Simulation summary

With PET-OMat-S (machine-learned potential), we obtain for WRuCu2 (I-4m2) a mean atomic volume of 13 Å3/atom. Calculations on L21 MnFe2Si (+1.5% uniaxial deformation along [001]) with PET-OMat-S (machine-learned potential) yield an elastic strain energy of 1.635 meV/atom and a uniaxial stress (tension positive) of 3.170 GPa. Calculations on HfTiMnNi (P4mm) with DFT (PBEsol) (remark: without LO-TO splitting) yield a highest Γ-point phonon frequency of 314 cm-1. With rev-vdW-DF2, we obtain for ordered Ge0.5Si0.5O2 (I4_1md) (+2% uniaxial deformation along [110]) a theoretical lowest direct bandgap of 3.215 eV. Calculations on diiron silicide (P-3m1) with AM05 yield a heat of formation of -0.5 eV/atom. In the lab, Fe2Si (phase not stated) shows a formation enthalpy of -77.9 kJ/mol, or -0.269 eV/atom. Calculations on AcHgO6I (P312) with DFT (PBEsol) yield a Debye temperature from elastic constants of 273.9 K. Calculations on Pb3SeTe2 (C2/c) with DFT (PBEsol) yield a heat of formation of -0.4 eV/atom. Calculations on Sc3Sb2Te (P-3m1) with SevenNet-0 (machine-learned potential) yield a polycrystalline shear modulus in the Voigt-Reuss-Hill approximation of 21.34 GPa, a VRH Young's modulus of 56.78 GPa, a C11 of 79.57 GPa, a C12 of 34.27 GPa, a C13 of 49.25 GPa and a C33 of 81.77 GPa. With r2SCAN meta-GGA, we obtain for In2Sc3P3N2 (C2/m) a DOS near E_F (about ±0.4 eV) of 0.139 states/eV per atom. With HSE03, we obtain for Al2SbAs (P4/mmm) (remark: doubtful: the cell and its end members may not have kept one structure) a formation energy referenced to the Fm-3m phases of AlAs and AlSb of 70.46 meV/atom. Calculations on CuSO4 (I-4) (on the lattice of AgSO4) with DFT (PBEsol) yield a magnetic moment per atom of 0.2 Bohr magnetons per atom. With DFT-LDA, we obtain for ordered ZrS0.5Se1.25Te0.25 (P3m1) (remark: doubtful: it includes the strain energy of another functional's geometry) a heat of formation of -1.4 eV/atom.